Simulation summary

ordered Cs0.25K0.75F (space group Pm-3m)
functional: DFT (PBEsol)
average ε∞: 2.134
static refractive index n(0) averaged over directions: 1.461
birefringence Δn (ne − no): 0.000

CoNiCd2Sb8 (space group P-1)
functional: WC
formation energy per atom: 0.05 eV per atom

Y3GaAlN5 (space group Cm)
functional: DFT (PBEsol)
formation energy per atom: -1.28 eV per atom

HfVO4 (space group Cmmm), (1 0 0) face, t_film = 13.1 Å
functional: DFT (PBE)
remark: doubtful: the gap is so narrow that the bands may be crossed or inverted
calculated energy band gap: 0.13 eV

ZnGeCl6 (space group C2), sheet, 2 layers
functional: rev-vdW-DF2
EA: 5.52 eV

Li2CuMoWO8 (space group P1)
functional: DFT (PBE)
maximum site-projected spin moment: 0.592 μ_B

BiSbSe3, Zr_Bi in a sheet, 1 of 7 replaced
functional: DFT (PBE)
remark: doubtful
work function φ: 4.18 eV

SrBiO2I (space group Cmcm), (1 0 0) face, t_film = 11.7 Å
functional: PBE+D3(BJ)
calculated energy band gap: 1.65 eV

ordered Sc0.6In0.4N (space group C2/m), Ti_Sc (site 1 of 2), 1 of 9 replaced
functional: PET-OMat-S (machine-learned potential)
substitution energy E_sub: 1.18 eV

orthorhombic lanthanum orthotantalate, N_O (site 2 of 4), 1 of 16 replaced
functional: DFT (PBE)
calculated maximum bandgap in the neighbourhood of the Fermi energy: 1.924 eV
calculated ε(lowest unoccupied) − ε(highest occupied): 0.808 eV

ordered WS1.5Se0.5 (space group Cm), nanosheet, 2 layers thick
functional: PBE+D3(BJ)
average nearest-neighbor distance: 2.427 angstrom
distance between the outermost atomic planes: 9.707 angstrom
average spacing between adjacent layers: 6.179 angstrom

LiGaSSe (space group P3m1)
functional: DFT (PBE)
c44: 14.47 GPa
ν (Hill average): 0.305
longitudinal sound velocity vl (polycrystalline): 4.427 km s⁻¹
vt (polycrystal): 2.345 km s⁻¹
Debye temperature ΘD from the average sound velocity: 296.2 K

TiGa3 (space group Pm-3m), (111) surface, 9.1 Å film
functional: DFT (LDA)
electronic density of states near the Fermi level (within about 0.2 eV): 0.375 states/eV per atom

barium ferroniobate (Ba2FeNbO6) (space group P4/mmm), La_Ba, with 12.5% lanthanum
functional: DFT (PBEsol)
remark: not the ground state
electronic density of states near the Fermi level (within about 0.4 eV): 0.231 states/eV per atom
spin polarisation of the electronic states near the Fermi level: -42.60 %
net μ_spin per cell: 16.17 μ_B
maximum site-projected spin moment: 3.251 μ_B

Ni2In3 (space group P-3m1), (10-10) surface, 11.3 Å film
functional: DFT (PBEsol)
electronic density of states near the Fermi level (within about 0.2 eV): 0.497 states/eV per atom

Sn2ZnO3 (space group P2_1/m)
functional: r2SCAN+rVV10
calculated maximum bandgap in the neighbourhood of the Fermi energy: 0.849 eV
calculated ε(lowest unoccupied) − ε(highest occupied): 0.849 eV